Computed values

With r2SCAN on r2SCAN+rVV10 geometries, we obtain for a Cl atom (bonded to Ta; Cl-Ta 2.36 Å) of intact adsorbed TaCl5 on clean Si-Co-Si trilayer-terminated CoSi$_2$(111) (at a coverage of 0.91/nm²) (remark: at best metastable, as a reacted form is lower; a charge-transfer final state, so the main line may lie higher) a Bader charge of Cl with the core hole (hole charge included) of 0.03 e and a screening electrons gained by the adsorbate with the core hole (Bader count, which overstates charge transfer) of 0.80.
With r2SCAN on r2SCAN+rVV10 geometries, we obtain for a Cl atom (bonded to Si, and to Si of the surface) of intact adsorbed SiMe3Cl on bare β-Si$_3$N$_4$ (0001) surface (at a coverage of 0.67/nm²) (remark: the surface is metastable, as it has a lower form; at best metastable, as a reacted form is lower) a Bader effective charge of chlorine in the ground state of -0.76 e, a Bader charge of Cl with the core hole (hole charge included) of -0.06 e and a screening electrons gained by the adsorbate with the core hole (Bader count, which overstates charge transfer) of 0.19.
With r2SCAN on r2SCAN+rVV10 geometries, we obtain for a Cl atom (bonded to Al) of intact adsorbed AlCl3 on Mo(110) (clean surface) (at a coverage of 0.89/nm²) (remark: at best metastable, as a reacted form is lower) a Bader effective charge of chlorine in the ground state of -0.81 e.
With r2SCAN on r2SCAN+rVV10 geometries, we obtain for a Cl atom (in Cl4Mo; bonded to Mo, and to Al of the surface; Cl-Mo 2.55 Å, Cl-surface Al 2.23 Å) of the adsorbed product of the step MoCl5 → MoCl4* + Cl* on pristine α-Al$_2$O$_3$(0001) (at a coverage of 0.73/nm²) (remark: the product may have lower forms) a Bader effective charge of chlorine in the ground state of -0.64 e, a Bader charge of Cl with the core hole (hole charge included) of 0.01 e and a screening electrons gained by the adsorbate with the core hole (Bader count, which overstates charge transfer) of 0.25.
Calculations on a Cl atom (bonded to Si, and to Rh of the surface) of intact adsorbed SiMe3Cl on Rh(111) (clean surface) (at a coverage of 1.01/nm²) with r2SCAN on r2SCAN+rVV10 geometries (remark: at best metastable, as a reacted form is lower) yield a Bader effective charge of chlorine in the ground state of -0.71 e, a Bader charge of Cl with the core hole (hole charge included) of -0.11 e and a screening electrons gained by the adsorbate with the core hole (Bader count, which overstates charge transfer) of 0.37.
With r2SCAN meta-GGA, we obtain for an added chlorine atom in amorphous Ti$_{37}$Al$_{27}$C$_{36}$ (in one cell, at the highest saddle of the easiest endless path, with nearby atoms Al 2.35, Al 2.44, Ti 2.46, Ti 2.47, Ti 2.86 Å away) (remark: a learned potential made the glass) a Bader charge Q$_B$ of chlorine of -1.13 e, an approx. partial volume V_Cl of 19.9 Å3 and a maximum host-atom displacement (Al atom) of 1.38 Å.
Calculations on a Cl atom (bonded to Hf; accepting an H bond from O; one of 4 alike) of intact adsorbed HfCl4 on a-SiO$_2$ functionalized with OH at 4.1 groups/nm² (at a coverage of 0.69/nm²) with r2SCAN on r2SCAN+rVV10 geometries (remark: one small patch, and a learned potential made the glass; the surface is metastable, as it has a lower form) yield a Bader effective charge of chlorine in the ground state of -0.66 e, a Bader charge of Cl with the core hole (hole charge included) of 0.06 e, a screening electrons gained by the adsorbate with the core hole (Bader count, which overstates charge transfer) of 0.11 and a CLS_max − CLS_min for Cl 2p3/2 over like atoms (initial state) of 0.15 eV.
With r2SCAN on r2SCAN+rVV10 geometries, we obtain for a Cl atom (bonded to Si, and to Hf of the surface; Cl-Si 2.14 Å, Cl-surface Hf 2.99 Å) of intact adsorbed SiCl4 on hydroxylated monoclinic HfO2(-111), with 2.3 terminal OH and 2.3 bridging OH per nm² (coverage 0.76 per nm²) (remark: at best metastable, as a reacted form is lower) a Bader effective charge of chlorine in the ground state of -0.72 e, a Bader charge of Cl with the core hole (hole charge included) of -0.01 e and a screening electrons gained by the adsorbate with the core hole (Bader count, which overstates charge transfer) of 0.15.
With r2SCAN on r2SCAN+rVV10 geometries, we obtain for a Cl atom (bonded to Al of the surface) of reacted SiCl4 (split into Cl3Si (on F) and Cl (on Al)) on AlN(0001), with three F for every four top Al atoms (coverage 1.00 per nm²) (remark: the slab has an unscreened polarization field; other products may be lower) a Bader effective charge of chlorine in the ground state of -0.81 e, a Bader charge of Cl with the core hole (hole charge included) of -0.03 e and a screening electrons gained by the adsorbate with the core hole (Bader count, which overstates charge transfer) of 0.18.
With r2SCAN on r2SCAN+rVV10 geometries, we obtain for a Cl atom (in Cl3Ti; bonded to Ti, and to Ru of the surface; one of 2 alike) of the adsorbed product of the step TiCl4 → TiCl3* + Cl* on Ru(0001) (clean surface) (at a coverage of 0.99/nm²) (remark: the product may have lower forms) a Bader effective charge of chlorine in the ground state of -0.61 e, a Bader charge of Cl with the core hole (hole charge included) of -0.04 e, a screening electrons gained by the adsorbate with the core hole (Bader count, which overstates charge transfer) of 0.62 and a CLS_max − CLS_min for Cl 2p3/2 over like atoms (initial state) of 0.07 eV.
With r2SCAN on r2SCAN+rVV10 geometries, we obtain for a Cl atom (bonded to In, and to In of the surface) of intact adsorbed InCl3 on pristine surface of amorphous InGaZnO$_4$ (at a coverage of 0.86/nm²) (remark: one small patch, and a learned potential made the glass) a Bader effective charge of chlorine in the ground state of -0.59 e, a Bader charge of Cl with the core hole (hole charge included) of 0.07 e and a screening electrons gained by the adsorbate with the core hole (Bader count, which overstates charge transfer) of 0.25.
Calculations on a Cl atom (bonded to 2 Zr of the surface) of reacted Cl2 (split into Cl (on O) and Cl (on Zr)) on bare m-ZrO$_2$($\bar{1}$11) surface (at a coverage of 0.75/nm²) with r2SCAN on r2SCAN+rVV10 geometries (remark: other products may be lower) yield a Bader effective charge of chlorine in the ground state of -0.71 e, a Bader charge of Cl with the core hole (hole charge included) of 0.02 e and a screening electrons gained by the adsorbate with the core hole (Bader count, which overstates charge transfer) of 0.24.
With r2SCAN on r2SCAN+rVV10 geometries, we obtain for a Cl atom (in Cl5W; bonded to W, and to Ir of the surface; one of 4 alike) of reacted WCl6 (split into Cl5W (on Ir) and Cl (on Ir)) on bare Ir(111) (coverage 0.98 per nm²) (remark: other products may be lower) a Bader effective charge of chlorine in the ground state of -0.42 e, a Bader charge of Cl with the core hole (hole charge included) of 0.01 e, a screening electrons gained by the adsorbate with the core hole (Bader count, which overstates charge transfer) of 0.76 and a CLS_max − CLS_min for Cl 2p3/2 over like atoms (initial state) of 0.30 eV.
With r2SCAN on r2SCAN+rVV10 geometries, we obtain for a Cl atom (bonded to Si, and to Mg of the surface; one of 2 alike) of intact adsorbed SiH2Cl2 on bare MgO(100) (coverage 0.71 per nm²) (remark: a bond of the surface opens) a Bader effective charge of chlorine in the ground state of -0.81 e, a Bader charge of Cl with the core hole (hole charge included) of -0.02 e and a screening electrons gained by the adsorbate with the core hole (Bader count, which overstates charge transfer) of 0.13.
With r2SCAN on r2SCAN+rVV10 geometries, we obtain for a Cl atom (in ClMoO2; bonded to Mo) of the adsorbed product of the step MoO2Cl2 → MoO2Cl* + Cl* on clean (110)-oriented InP surface (at a coverage of 0.68/nm²) (remark: the product may have lower forms) a Bader effective charge of chlorine in the ground state of -0.45 e.
With r2SCAN on r2SCAN+rVV10 geometries, we obtain for a Cl atom (bonded to Si of the surface) of reacted SiHCl3 (split into Cl2HSi (on Ge) and Cl (on Si)) on uncovered (100) face of Si$_{0.5}$Ge$_{0.5}$, reconstructed into asymmetric dimers with primitive (2×2) periodicity (at a coverage of 0.82/nm²) (remark: one random arrangement of the alloy; other products may be lower) a Bader effective charge of chlorine in the ground state of -0.76 e, a Bader charge of Cl with the core hole (hole charge included) of -0.03 e and a screening electrons gained by the adsorbate with the core hole (Bader count, which overstates charge transfer) of 0.19.
Calculations on a Cl atom (bonded to Si of the surface; one of 2 alike) of reacted SnCl4 (split into Cl2Sn (on Ni and Si) and 2 × Cl (on Si)) on NiSi(010) (clean surface, Pnma indexing, b = shortest axis) (at a coverage of 0.89/nm²) with r2SCAN on r2SCAN+rVV10 geometries (remark: the thin slab distorts; the surface is metastable, as it has a lower form; other products may be lower) yield a Bader effective charge of chlorine in the ground state of -0.76 e, a Bader charge of Cl with the core hole (hole charge included) of -0.09 e and a screening electrons gained by the adsorbate with the core hole (Bader count, which overstates charge transfer) of 0.46.
Calculations on a Cl atom (in Cl3Si; bonded to Si, and to Al of the surface) of reacted SiCl4 (split into Cl3Si (on Al and Ni) and Cl (on Al and Ni)) on clean (110)-oriented NiAl surface (at a coverage of 1.08/nm²) with r2SCAN on r2SCAN+rVV10 geometries (remark: other products may be lower) yield a Bader effective charge of chlorine in the ground state of -0.79 e, a Bader charge of Cl with the core hole (hole charge included) of -0.11 e and a screening electrons gained by the adsorbate with the core hole (Bader count, which overstates charge transfer) of 0.59.
With r2SCAN on r2SCAN+rVV10 geometries, we obtain for a Cl atom (in Cl3Hf; bonded to Hf, and to W of the surface; one of 2 alike) of the adsorbed product of the step HfCl4 → HfCl3* + Cl* on W(110) (clean surface) (at a coverage of 0.88/nm²) (remark: the product may have lower forms) a Bader effective charge of chlorine in the ground state of -0.65 e, a Bader charge of Cl with the core hole (hole charge included) of -0.08 e, a screening electrons gained by the adsorbate with the core hole (Bader count, which overstates charge transfer) of 0.65 and a CLS_max − CLS_min for Cl 2p3/2 over like atoms (initial state) of 0.18 eV.
Calculations on a Cl atom (bonded to 3 Cu of the surface) of reacted Si(nPr)Cl3 (split into C3H7Cl2Si (on Cu) and Cl (on Cu)) on Cu(111) (clean surface) (at a coverage of 1.14/nm²) with r2SCAN on r2SCAN+rVV10 geometries (remark: other products may be lower) yield a Bader effective charge of chlorine in the ground state of -0.55 e, a Bader charge of Cl with the core hole (hole charge included) of -0.03 e and a screening electrons gained by the adsorbate with the core hole (Bader count, which overstates charge transfer) of 0.56.
With r2SCAN on r2SCAN+rVV10 geometries, we obtain for a Cl atom (in ClMoO2; bonded to Mo) of reacted MoO2Cl2 (split into ClMoO2 (on F, O and Zn) and Cl (on Zn)) on fluorinated wurtzite ZnO(10-10), with 11.9 F per nm² (at a coverage of 0.75/nm²) (remark: the surface is metastable, as it has a lower form; other products may be lower) a Bader effective charge of chlorine in the ground state of -0.45 e, a Bader charge of Cl with the core hole (hole charge included) of 0.14 e and a screening electrons gained by the adsorbate with the core hole (Bader count, which overstates charge transfer) of 0.28.
Calculations on a Cl atom (in ClMoO2; bonded to Mo) of the adsorbed product of the step O-H* + MoO2Cl2 → O-MoO2Cl* + HCl on GaAs(110), with one OH on each top Ga and one H on each top As (coverage 0.74 per nm²) with r2SCAN on r2SCAN+rVV10 geometries (remark: the surface is metastable, as it has a lower form; the product may have lower forms) yield a Bader effective charge of chlorine in the ground state of -0.50 e.
With r2SCAN on r2SCAN+rVV10 geometries, we obtain for a Cl atom (bonded to Al of the surface) of the adsorbed product of the step MoCl4* → MoCl3* + Cl* (earlier: MoCl5 dissociates at its bond to Cl) on Al(111) (clean surface) (at a coverage of 0.91/nm²) (remark: the product may have lower forms) a Bader effective charge of chlorine in the ground state of -0.81 e, a Bader charge of Cl with the core hole (hole charge included) of -0.07 e and a screening electrons gained by the adsorbate with the core hole (Bader count, which overstates charge transfer) of 0.45.
With r2SCAN meta-GGA, we obtain for Cl at a vacancy trap on the Al sublattice of AlMo$_3$ (Pm$\bar{3}$n) (chlorine with 11 Mo in its first coordination shell) a QTAIM atomic charge q(Cl) of -0.82 e and a volume of the Cl atom's Bader basin of 15.1 Å3.
Calculations on a surface Cl atom (bonded to Ga; 0.2 Å below the surface's top heavy atom; one of 3 alike) of partially Cl-terminated GaN(0001) (three Cl to every four top Ga atoms) with r2SCAN on r2SCAN+rVV10 geometries (remark: the slab has an unscreened polarization field) yield a Bader effective charge of chlorine in the ground state of -0.59 e and a Bader charge of Cl with the core hole (hole charge included) of 0.04 e.
With r2SCAN on r2SCAN+rVV10 geometries, we obtain for a Cl atom (bonded to Al; one of 3 alike) of intact adsorbed AlCl3 on silicon (100) surface in the 2×1 reconstruction with one chlorine atom bonded to each dimer atom (at a coverage of 0.85/nm²) a Bader effective charge of chlorine in the ground state of -0.79 e, a Bader charge of Cl with the core hole (hole charge included) of 0.03 e and a screening electrons gained by the adsorbate with the core hole (Bader count, which overstates charge transfer) of 0.08.
With r2SCAN meta-GGA, we obtain for Cl at a vacancy trap on the Ta sublattice of Ta$_2$N (ditantalum nitride) (P$\bar{3}$1m) (Cl adjacent to 5 Ta and 4 N) a QTAIM atomic charge q(Cl) of -0.77 e and a volume of the Cl atom's Bader basin of 16.2 Å3.
With r2SCAN on r2SCAN+rVV10 geometries, we obtain for a Cl atom (bonded to Al and 2 Ru of the surface; one of 2 alike) of reacted WCl5 (split into Cl3W (on Al and Ru) and 2 × Cl (on Al and Ru)) on clean (110)-oriented RuAl surface (at a coverage of 1.00/nm²) (remark: other products may be lower) a Bader effective charge of chlorine in the ground state of -0.64 e, a Bader charge of Cl with the core hole (hole charge included) of -0.11 e and a screening electrons gained by the adsorbate with the core hole (Bader count, which overstates charge transfer) of 0.57.
Calculations on a Cl atom (bonded to 2 Al; one of 2 alike) of gaseous chlorodimethylaluminium dimer ([AlMe2Cl]2) (single molecule in vacuum) with r2SCAN on r2SCAN+rVV10 geometries yield a Bader effective charge of chlorine in the ground state of -0.85 e and a Bader charge of Cl with the core hole (hole charge included) of -0.05 e.
Calculations on a Cl atom (in Cl2Hf; bonded to Hf, and to Ti of the surface) of the adsorbed product of the step HfCl3* → HfCl2* + Cl* (earlier: HfCl4 dissociates at its bond to Cl) on clean anatase TiO$_2$(101) (at a coverage of 0.86/nm²) with r2SCAN on r2SCAN+rVV10 geometries (remark: the product may have lower forms) yield a Bader effective charge of chlorine in the ground state of -0.63 e, a Bader charge of Cl with the core hole (hole charge included) of 0.06 e and a screening electrons gained by the adsorbate with the core hole (Bader count, which overstates charge transfer) of 0.28.
Calculations on a Cl atom (bonded to Ti of the surface; one of 3 alike) of reacted Si2Cl6 (split into Cl2Si2 (on Si and Ti), 3 × Cl (on Ti) and Cl (on Si and Ti)) on clean C54-TiSi$_2$(001) slab (at a coverage of 0.64/nm²) with r2SCAN on r2SCAN+rVV10 geometries (remark: the thin slab distorts; the surface is metastable, as it has a lower form; other products may be lower) yield a Bader effective charge of chlorine in the ground state of -0.61 e, a Bader charge of Cl with the core hole (hole charge included) of -0.02 e, a screening electrons gained by the adsorbate with the core hole (Bader count, which overstates charge transfer) of 0.59 and a CLS_max − CLS_min for Cl 2p3/2 over like atoms (initial state) of 0.06 eV.
Calculations on Cl$_{i}$ migration in Al$_3$Ru$_2$ (I4/mmm) (at the highest saddle for diffusion within the (001) plane, Cl next to 5 Al and 1 Ru, host Ru displaced off the lattice sites) with r2SCAN meta-GGA yield a QTAIM atomic charge q(Cl) of -1.34 e and a volume of the Cl atom's Bader basin of 16.3 Å3.